Simulation summary

β-Si3N4(0001) surface with 6.0 NH2 and 6.0 NH groups per nm², Cr atom (in C5CrO5; bonded to 5 C, and to N of the surface) of the adsorbed product of the step Cr(CO)6 → Cr(CO)5* + CO, 0.67 nm⁻² coverage by HSE06 ΔSCF on r²SCAN+rVV10 geometries (remark: not checked against measurements; the product may have lower forms; less sure for a transition metal in a compound) -> Cr 2p3/2 binding energy shift relative to Cr bonded to 6 C in gas-phase Cr(CO)6 -2.60 eV